The (11-20) surface of hexagonal CsVCl3 [P63/mmc] (10.8 Å film) was studied in PBEsol+DMFT (remark: not the ground state), where its largest local d moment surviving at long times in the paramagnet equals 2.953 μB and its largest instantaneous d-electron local moment equals 3.029 μB.

Ni2PtAg5 [Cmmm] was studied in PBEsol+DMFT, where its largest local d moment surviving at long times in the paramagnet equals 0.691 μB, its largest instantaneous d-electron local moment equals 1.025 μB and its QP mass enhancement equals 3.181.

Neutral V(Fe) in Fe2Ag2Sr3O5S2 [I4/mmm] (supercell size: 28 atoms) was studied in PBEsol+DMFT (remark: not the ground state), where its largest local d moment surviving at long times in the paramagnet equals 4.074 μB and its largest instantaneous d-electron local moment equals 4.187 μB.

Neutral Co(Ge) in Co6BGe2 [P-62m] (supercell size: 27 atoms) was studied in PBEsol+DMFT, where its largest local d moment surviving at long times in the paramagnet equals 0.750 μB and its largest instantaneous d-electron local moment equals 1.602 μB.

Pt(Al) in AlFe [Pm-3m] (site fraction 1/16) was studied in PBEsol+DMFT, where its largest local d moment surviving at long times in the paramagnet equals 0.650 μB and its largest instantaneous d-electron local moment equals 1.762 μB.

Sn substituting for In (site 1 of 2) in FeRh4ZnIn2 [P4/mmm] (25% Sn) was studied in PBEsol+DMFT, where its largest local d moment surviving at long times in the paramagnet equals 3.028 μB and its largest instantaneous d-electron local moment equals 3.141 μB.

PdRh5Mn6(010) surface [Cmmm] (6.4 Å thick film) was studied in PBEsol+DMFT, where its largest local d moment surviving at long times in the paramagnet equals 4.025 μB and its largest instantaneous d-electron local moment equals 4.113 μB.

InNiBi [F-43m] was studied in PBEsol+DMFT, where its largest local d moment surviving at long times in the paramagnet equals 0.050 μB, its largest instantaneous d-electron local moment equals 0.950 μB and its QP mass enhancement equals 1.185.

AlCo3Ti2 [Cmmm] was studied in PBEsol+DMFT, where its largest local d moment surviving at long times in the paramagnet equals 0.405 μB, its largest instantaneous d-electron local moment equals 1.602 μB and its QP mass enhancement equals 1.639.

CuMo(110) surface [P4/mmm] (3.6 Å thick film) was studied in PBEsol+DMFT, where its largest local d moment surviving at long times in the paramagnet equals 0.128 μB, its largest instantaneous d-electron local moment equals 1.828 μB and its QP mass enhancement equals 1.133.

Within PBEsol+DMFT, a slab cut parallel to the (100) plane of CoIr3 (~8 Å thick, outermost Co replaced by Ni) is found to have a largest local d moment surviving at long times in the paramagnet of 0.564 μB, a largest instantaneous d-electron local moment of 1.577 μB and a QP mass enhancement of 1.286.

Within PBEsol+DMFT, a neutral Ti vacancy (next to 4 C and 2 N) in Hf3Ti2C2N3 [Imm2] (50-atom cell) is found to have a largest local d moment surviving at long times in the paramagnet of 0.082 μB and a largest instantaneous d-electron local moment of 1.455 μB.

V2CaB6 [Immm] was studied in PBEsol+DMFT, where its largest local d moment surviving at long times in the paramagnet equals 0.143 μB, its largest instantaneous d-electron local moment equals 1.759 μB and its QP mass enhancement equals 1.142.

Within PBEsol+DMFT, PtRuP(110) surface [F-43m] (3.9 Å thick film) is found to have a largest local d moment surviving at long times in the paramagnet of 0.432 μB, a largest instantaneous d-electron local moment of 1.568 μB and a QP mass enhancement of 1.362.

PtCo [P4/nmm] was studied in PBEsol+DMFT, where its largest local d moment surviving at long times in the paramagnet equals 1.267 μB, its largest instantaneous d-electron local moment equals 1.772 μB and its QP mass enhancement equals 3.111.

Within PBEsol+DMFT, KRuO4 [I41/a] is found to have a largest local d moment surviving at long times in the paramagnet of 0.539 μB and a largest instantaneous d-electron local moment of 1.718 μB.

Within PBEsol+DMFT, Te(Ni) in gamma-Ni2SiO4 (site fraction 1/8) is found to have a largest local d moment surviving at long times in the paramagnet of 1.905 μB and a largest instantaneous d-electron local moment of 1.937 μB.

Within PBEsol+DMFT, a neutral Fe-on-Pt antisite in Fe4RhPt [F-43m] (24-atom cell) is found to have a largest local d moment surviving at long times in the paramagnet of 2.695 μB and a largest instantaneous d-electron local moment of 2.895 μB.

SnCuF6 [P-1] was studied in PBEsol+DMFT, where its largest local d moment surviving at long times in the paramagnet equals 0.970 μB and its largest instantaneous d-electron local moment equals 0.987 μB.

Within PBEsol+DMFT, Ru substituting for Cd in rock-salt CdS [Fm-3m] (1 in 27) is found to have a largest local d moment surviving at long times in the paramagnet of 0.020 μB and a largest instantaneous d-electron local moment of 1.149 μB.

Within PBEsol+DMFT, neutral F(i) in HfGaCr3Se8 [R3m] (supercell size: 26 atoms) is found to have a largest local d moment surviving at long times in the paramagnet of 3.903 μB and a largest instantaneous d-electron local moment of 4.022 μB.

HfCrCN [P3m1] was studied in PBEsol+DMFT, where its largest local d moment surviving at long times in the paramagnet equals 2.590 μB and its largest instantaneous d-electron local moment equals 2.952 μB.

GaNi2Hf(110) surface [Fm-3m] (4.2 Å thick film) was studied in PBEsol+DMFT, where its largest local d moment surviving at long times in the paramagnet equals 0.054 μB, its largest instantaneous d-electron local moment equals 1.017 μB and its QP mass enhancement equals 1.105.

WV [Imma] was studied in PBEsol+DMFT, where its largest local d moment surviving at long times in the paramagnet equals 0.170 μB, its largest instantaneous d-electron local moment equals 1.816 μB and its QP mass enhancement equals 1.167.

Ru3Co3Ge2Si [P-62m] was studied in PBEsol+DMFT, where its largest local d moment surviving at long times in the paramagnet equals 0.947 μB, its largest instantaneous d-electron local moment equals 1.633 μB and its QP mass enhancement equals 2.175.

Within PBEsol+DMFT, Ni3TlO6(010) surface [C2/m] (12.7 Å thick film) is found to have a largest local d moment surviving at long times in the paramagnet of 1.105 μB, a largest instantaneous d-electron local moment of 1.453 μB and a QP mass enhancement of 1.982.

CoTiP(010) surface [Pnma] (7.0 Å thick film) was studied in PBEsol+DMFT, where its largest local d moment surviving at long times in the paramagnet equals 0.252 μB, its largest instantaneous d-electron local moment equals 1.608 μB and its QP mass enhancement equals 1.330.

Ni2Pt5Co2Fe [P4/mmm] was studied in PBEsol+DMFT, where its largest local d moment surviving at long times in the paramagnet equals 2.595 μB and its largest instantaneous d-electron local moment equals 2.837 μB.

AuNiPd2 [P4/mmm] was studied in PBEsol+DMFT, where its largest local d moment surviving at long times in the paramagnet equals 0.856 μB and its largest instantaneous d-electron local moment equals 1.066 μB.

Within PBEsol+DMFT, the (100) surface of marcasite-type NiSe2 [Pnnm] (7.3 Å film) is found to have a largest local d moment surviving at long times in the paramagnet of 0.343 μB, a largest instantaneous d-electron local moment of 1.083 μB and a QP mass enhancement of 1.620.

Fe substituting for Rh in RhP3 [Im-3] (1 in 8) was studied in PBEsol+DMFT, where its largest local d moment surviving at long times in the paramagnet equals 0.160 μB and its largest instantaneous d-electron local moment equals 1.525 μB.

Within PBEsol+DMFT, neutral V(Nb) (site 2 of 3) in Nb3CaO8 [Cm] (supercell size: 36 atoms) is found to have a largest local d moment surviving at long times in the paramagnet of 0.059 μB and a largest instantaneous d-electron local moment of 1.386 μB.